Calculated properties

We ran r2SCAN+rVV10 on the reaction O-Hf(C5H5)(NMe2)2* + H → O-Hf(C5H5)(NMe2)(NMeCH2)* + H2 (hydrogen abstraction by a radical; following O-H* + HfCp(NMe2)3 → O-Hf(C5H5)(NMe2)2* + HNMe2; the grafted Hf is bonded to one O of the surface) on hydroxylated (101) surface of α-cristobalite SiO$_2$, 4.9 OH nm⁻², all single silanols (1.63 nm² cell) (remark: not checked against measurements) and found that its adsorption energy of the reactant before it reacts (negative values mean binding) is -0.08 eV, its overall reaction energy, from separated reactants to separated products is -0.69 eV, its ΔE$_{rxn}$ from the separated reactants to the adsorbed products, prior to desorption is -0.74 eV and its energy required to desorb the gaseous product is 0.05 eV.
When the reaction CCHCHC* + O* → CCHCC* + OH* on Co(0001) is calculated with RPBE//rev-vdW-DF2 (remark: not checked against measurements), the ΔE$_{rxn}$ (species adsorbed separately) is 0.68 eV.
We ran ωB97X-D3(BJ) on the insertion MoO$_2$Cl$_2$(g) + SiH$_2$(g) → MoO$_2$(SiH$_2$Cl)Cl(g) (remark: a species has a lower, rearranged form) and found that its Mo–Cl distance in the product (broken bond) is 3.63 angstrom, its Mo-Cl Mayer BO (cleaved bond, product) is 0.05, its newly formed Mo–Si bond distance in the product is 2.54 angstrom, its Mayer bond order of the product's new molybdenum–silicon bond is 0.91, its newly formed Si–Cl bond distance in the product is 2.06 angstrom and its Mayer bond order of the product's new silicon–chlorine bond is 1.13.
When the reaction Ru(tmm)(CO)3 → Ru(tmm)(CO)2* + CO (Ru(tmm)(CO)3 = tricarbonyl(trimethylenemethane)ruthenium) at a full inhibitor layer of benzoic acid (bound by PhCOOH + NH2* → C7H5O2* + NH3; 4.3 per nm²), less one molecule per cell, on a-Si$_3$N$_4$ slab terminated by NH$_2$ (4.3 nm⁻²) and NH (4.3 nm⁻²) (1.16 nm² cell) is calculated with rev-vdW-DF2//r2SCAN+rVV10 (remark: not checked against measurements; its edge-sharing tetrahedra may be unusually reactive; one patch of a glass that a learned potential made; the slab has a lower form), the reaction energy before product desorption, relative to the separated reactants is 1.86 eV and the energy of the separated products relative to the separated reactants is 2.01 eV.